Simulation summary

Formula; Symmetry; Theory; V/N [Å³/atom]
NaPb2LaCl8; P2/m; r2SCAN+rVV10; 30.5
Ga2In3Sr; Immm, No. 71; r2SCAN; 25.4
Rb3CmSb2O6; P-3m1, No. 164; r2SCAN; 20.9
C4H16Br6N2Sn; Pnnm, No. 58; r2SCAN+rVV10; 14.1